DFT results

Task: estimate the GGA-PBEsol result for vacancies created by randomly removing Sc atoms in intermetallic ScAl (Pm-3m, no. 221) (Sc-site fraction 12%, overall site fraction 6.1/100).
Answer: shortest Sc–Sc distance 3.05 Å, shortest Sc–Al distance 2.72 Å and shortest Al–Al distance 2.69 Å

Q: What does GGA-PBEsol give for vacancies created by randomly removing Sc atoms in intermetallic Al2Sc (Fd-3m, no. 227) (Sc-site fraction 18%, overall site fraction 5.9/100)?
A: The shortest Sc–Sc distance is 3.23 Å, the shortest Sc–Al distance is 3.02 Å and the shortest Al–Al distance is 2.60 Å.

Q: What does GGA-PBEsol give for vacancies created by randomly removing Sc atoms in intermetallic Al3Sc (Pm-3m, no. 221) (Sc-site fraction 48%, overall site fraction 12.0/100)?
A: The shortest Sc–Sc distance is 3.85 Å, the shortest Sc–Al distance is 2.77 Å and the shortest Al–Al distance is 2.69 Å.